We ran r²SCAN+rVV10 on rev-vdW-DF2 geometries on an ordered monolayer of the phosphonic acid C10H6F17O3P (R-PO(OH)2 → RPO3H* + H*, R = 1H,1H,2H,2H-perfluorodecyl, H* on a surface anion) on bare tetragonal SrTiO3(001), TiO2-ended (packing density 2.2 molecules/nm², 2 per supercell) (remark: this kind of calculation missed its lab check; such changes were mostly too negative) and found that its surface-dipole contribution to the work function change on coating (vacuum-level step, no band bending) is 0.04 eV.
When an extra Ni atom in amorphous TiSi2O6 (Fermi level at mid-gap) is calculated with r²SCAN+rVV10 on r²SCAN geometries (remark: not checked against measurements; a learned potential made the glass), the thermodynamically stable charge state is 2 e.
We ran LAK ΔSCF on r²SCAN geometries on an O atom (of a hydroxyl; neighbours Ga at 1.87 Å (which has 4 O), Zn at 2.06 Å (4 O), Ga at 2.32 Å (6 O); H at 0.979 Å; 0.98 Å from the defect) at an O vacancy holding two H (charge +2; as one H on metal and a hydroxyl; the missing O was bonded to 2 Ga and 1 Zn; nearest metals Ga at 1.7 Å, Zn at 2.0 Å, Ga at 2.5 Å, Zn at 2.9 Å and Ga at 3.1 Å) in amorphous gallium-zinc oxide (2:1 Ga:Zn) (remark: a learned potential made the glass; includes a lasting rearrangement of the glass; without the cell's charged background, about 0.2 eV higher per unit of positive charge) and found that its ΔEB(O 1s) with respect to the pristine-film O average is 1.82 eV.
When a single Ga-for-Si substitution 5.0 Å under the mixed Si–Ti termination of TiSi(210) (lattice parameters b < c < a) is calculated with rev-vdW-DF2 (remark: this method missed its lab check on pure metals), the substitutional impurity formation energy (μ_Ga set by gaseous GaH3 minus 3/2 H2, μ_Si by bulk solid Si) is -0.89 eV.
We ran PBEsol on HSE06 geometries on the Fe–C complex (FeGa–CO) in monoclinic gallium(III) oxide (charge +1, spin 2, on the Ga site with 6 O at a mean 2.00 Å and the O site with 3 Ga at a mean 1.87 Å, about Cs symmetry) (remark: may be spin-contaminated) and found that its net spin magnetization summed over all C sites is -0.14 electrons, its net spin magnetization summed over all Fe sites is 3.49 electrons, its net spin magnetization summed over all Ga sites is 0.06 electrons and its net spin magnetization summed over all O sites is 0.59 electrons.
When an ordered monolayer of the carboxylic acid C7HF5O2 (R-COOH → RCOO* + ½ H2, R = pentafluorophenyl) on adsorbate-free Co(0001) surface (packing density 3.17 molecules/nm², 2 per supercell) is calculated with BEEF-vdW on rev-vdW-DF2 geometries (remark: this kind of calculation missed its lab check; such changes were mostly too negative), the coating-induced work function change is 0.27 eV.
When the band of the Ge-H stretch of GeH3 bonded to Si (the lower in wavenumber of 2 such; one mode per cell) at the reacting site after the step GeH4(g) → GeH3* + H* (at the two atoms of one dimer (bare Si and bare Sn)) on clean 2×1-reconstructed Si(001) surface (computational cell 2.4 nm² in area) is calculated with GGA-PBEsol (remark: not checked against measurements; the product may have lower forms; rough, from few k-points), the per-cell infrared absorption intensity summed over x and y in the surface plane is 96 km/mol.
We ran HISS on a Sr dopant on a La site (SrLa) in hexagonal lanthana (spin-polarized, total moment 1 μB at charge state 0 and 0 μB at charge state -1) (remark: the same atoms are lower as another defect) and found that its ΔQ in the one-dimensional configuration coordinate diagram (0/-1) is 3.66 amu^½ Å and its largest atom displacement on changing charge state, 0/-1 is 0.12 Å.
We ran HSE on m-HfO2 (P21/c) with 1.56% N and 1.56% H on the anion sublattice (no applied stress or strain, modeled with a Hf32O62NH cell) (remark: not checked against measurements) and found that its computed VBM–CBM gap (counting any defect levels) is 5.41 eV.
When an Os dopant on a Mg site (OsMg) in magnesium oxide (MgO) (spin-polarized, total moment 3 μB at charge state +3 and 2 μB at charge state +2) is calculated with r²SCAN (remark: such energies were too low in their lab check), the Eem^vert (e⁻ capture, initial q = +3) is 3.80 eV and the vertical hole photoionization energy of the defect in charge state +3 is 1.89 eV.
We ran PBE0-D3(BJ)/SMD//B3LYP-D4 on the aqueous cleavage of the Si-O bond of Si(CH2OH)(OH)2-OSiH3 (a cluster model of a low-k film or a silane's monolayer) by H3PO4 (3 further explicit waters, etchant at 1 mol/L, associative path) (remark: this method missed its lab check) and found that its free energy of activation ΔG_act (25 °C, max. rise from reactants or any prior minimum) is 59.7 kJ/mol and its per-bond log10 TST rate (rate in s⁻¹) for 1 M etchant at T = 25 °C is 2.3.
We ran DD-RSH-CAM on erbium on the germanium site in Ge4SSe3 in P-1, #2 (ordered alloy, 2i site coordinated by 1 S and 2 Se, mean distance 2.53 Å) and found that its shortest Er–S separation, defect charge +1 is 2.73 Å and its off-center distance of the Er dopant, charge state +1 is 0.45 Å.
When an O atom (bonded to 1 Ga and 2 Zn; 3.10 Å from the defect) at an O vacancy (charge 0; the missing O was bonded to 2 Ga and 2 Zn; nearest metals Ga at 1.5 Å, Zn at 1.5 Å, Ga at 1.9 Å, Zn at 2.9 Å and Ga at 3.5 Å) in amorphous gallium-zinc oxide (1:2 Ga:Zn) is calculated with HSE06 on r²SCAN geometries (remark: such values missed their lab check; a learned potential made the glass), the oxygen-17 quadrupolar coupling C_Q is 4.80 MHz.
We ran optB88-vdW on rev-vdW-DF2 geometries on an ordered monolayer of the amine C6H7N (R-NH2 → RNH2*, R = phenyl) on bare RuO2(110) (remark: not checked against measurements; r2SCAN+rVV10's magnetism here may be an artefact; a small difference, which magnifies errors; at one density or more, without spin, though the layer may be magnetic) and found that its energy change per molecule added on taking the packing density from 2.55 to 3.40 per nm² (negative if energy is released) is -1.6 eV and its energy change per molecule added on taking the packing density from 3.40 to 5.10 per nm² (negative if energy is released) is -0.4 eV.
We ran GGA-PBEsol on perovskite NaTaO3 ((111) film at +2% biaxial strain, space group P21/c, pseudocubic axes a ≤ b ≤ c) (remark: the same calculation in PBEsol on the r2SCAN+rVV10 structure missed its lab check) and found that its ε∞,aa is 5.30, its bb component of the electronic dielectric tensor is 5.30 and its high-frequency dielectric constant along c is 5.32.
When the vacancy–Si complex (VN–SiAl) in aluminum nitride (AlN) (charge -1, spin 1/2, about Cs symmetry, nucleus: N with 1 Si at 1.87 Å and 3 Al at 1.90 to 1.93 Å, 4.13 Å from the atom with the most spin, mean of 2 alike) is calculated with r²SCAN on HSE06 geometries, the e²Qq/h (¹⁴N) is 1.03 MHz and the Voronoi atomic spin population ρ is 0.023 electrons.